{"formula": "Zr3Ho4O12", "sg": "P-1", "case": "element: O, site: O2", "xc": "BSE on r2SCAN", "depth of the O K edge's first peak under the conduction band by the Bethe-Salpeter equation [eV]": 1.1, "linear dichroism of the O K edge [Mb]": 2.39}
{"formula": "Al2(C8H22N2)(PO4)2F2", "sg": "P-1", "case": "element: O, site: O4", "xc": "BSE on r2SCAN", "depth of the O K edge's first peak under the conduction band by the Bethe-Salpeter equation [eV]": -0.2, "linear dichroism of the O K edge [Mb]": 2.34}
{"formula": "Pr3O4Br", "sg": "Cmcm", "case": "element: O, site: O2", "xc": "BSE on r2SCAN", "depth of the O K edge's first peak under the conduction band by the Bethe-Salpeter equation [eV]": 0.6, "linear dichroism of the O K edge [Mb]": 1.83}
{"formula": "ZrW4O12", "sg": "P21/c", "case": "element: O", "xc": "BSE on r2SCAN", "depth of the O K edge's first peak under the conduction band by the Bethe-Salpeter equation [eV]": -0.7, "linear dichroism of the O K edge [Mb]": 1.71}